DFT results

Task: estimate the DFT-r2SCAN result for KLaMo2O8 (space group No. 164).
Answer: effective mass of conduction electrons within the a–b plane 1.5 m₀ and c-axis electron effective mass 22 m₀

Q: What does DFT-r2SCAN give for Ag3O2(CO3)2 (space group No. 14)?
A: The me*[010] is 2.2 m₀, the electron eff. mass (9° off the (100) normal) is 14 m₀ and the electron effective mass me* at 9° from c is 30 m₀.

Q: What does r²SCAN+rVV10 give for Ra2HfS4 (space group No. 139)?
A: The effective mass of conduction electrons within the a–b plane is 0.20 m₀.

Q: What does r²SCAN+rVV10 give for LuSbI6 (space group No. 5)?
A: The electron effective mass along an axis tilted 5 degrees from [101] is 0.60 m₀, the me*[010] is 3.0 m₀ and the electron effective mass along an axis tilted 4 degrees from [10−1] is 3.8 m₀.